DFT results

Formula, Space group, Case, Functional, Result
Mo3IrO8, R-3, -, GGA-PBE, electronic density of states near the Fermi level (within about 0.4 eV) 0.361 states/eV per atom; spin polarization ratio near the Fermi energy 43.88 %; largest atomic spin magnetic moment 0.926 μ_B
WHfN₂, P6̄m2, "neutral O interstitial, 36-site supercell", GGA-PBE, electronic density of states near the Fermi level (within about 0.4 eV) 0.167 states/eV per atom